Calculations on BF₃ on a clean silicon (100) surface, p(2×2) reconstruction with asymmetric (buckled) dimers (coverage 0.85 per nm², reacted: split into BF2 (on Si) and F (on Si), 1 B-F bond opened) with RPBE-D3//r²SCAN+rVV10 (remark: the same calculation in r2SCAN+rVV10 missed its lab check; other products may be lower) yield an E_ads for reactive adsorption from the gas phase (negative if exothermic) of -1.34 eV. With HSE06-D3//r²SCAN+rVV10, we obtain for acetone adsorbed on amorphous SiO2 with 4.1 F per nm² (coverage 0.69 per nm², reacted: its O on 1 Si, 1 of its C on 1 O, inserted into a surface bond, and in the surface 1 Si-O bond opened) (remark: not checked against measurements; one small patch, and a learned potential made the glass; the surface is metastable, as it has a lower form; other products may be lower) an E_ads for reactive adsorption from the gas phase (negative if exothermic) of -1.06 eV. Calculations on TiCl4 adsorbed on bare monoclinic HfO2(001) (coverage 0.95 per nm², reacted: split into TiCl3 (on Hf and O) and Cl (on Hf), 1 Ti-Cl bond opened) with RPBE-D3//r²SCAN+rVV10 (remark: not checked against measurements; the surface is metastable, as it has a lower form; other products may be lower) yield an E_ads for reactive adsorption from the gas phase (negative if exothermic) of -2.82 eV.